Simulation summary

Crystal, Symmetry, System, Functional, Result
Zr0.5Cr0.5N, Fm-3m, chemically disordered alloy, r²SCAN, volume 10.7 Å³/atom
(110)-oriented Ca4YS5 surface, I4/mmm, "outermost layer Ca4YS5, subsurface Ca4YS5", r²SCAN, work function 2.08 eV